Computed values

| crystal | space group | system | method | remark | result |
|---|---|---|---|---|---|
| tetragonal MgZnO2 (magnesium zinc oxide) | P4/mmm, #123 | - | r2SCAN | - | bulk elastic modulus 179 GPa |
| Si2CGe | Pmn21 | (100) surface, 6.5 Å film | PBEsol | - | surface formation energy 0.88 J m-2 |
| tetragonal Ag2InGaSe4 (silver indium gallium selenide) | I-4, #82 | neutral gallium vacancy (V_Ga), 32-atom cell, from the pure elements | PET-OMat-S+D3(BJ) (machine-learned potential) | - | formation enthalpy 3.20 eV |
| HfSnS2Se2 | P2/m | sheet, 1 layer | PBE+D3(BJ) | doubtful | DOS within ~0.2 eV of EF 0.131 states/eV per atom |
| hexagonal NbMoAs2 (niobium molybdenum arsenide) | P-6m2, #187 | (11-20)-oriented surface, 4.8 Å film | SevenNet-l3i5 (machine-learned potential) | - | surface formation energy 0.87 J m-2 |
| rhombohedral Sb2STe2 | R3m, #160 | freestanding sheet, 2 layers | PBE+D3(BJ) | doubtful | valence band maximum below the vacuum level 4.21 eV |
| orthorhombic TaVN2 (tantalum vanadium nitride) | Imm2, #44 | (100)-oriented surface, 5.7 Å film | PBE | - | work function 3.82 eV |
| rhombohedral CsRbPtCl3Br3 | R3m, #160 | - | PBE | - | formation energy -1.22 eV atom⁻¹ |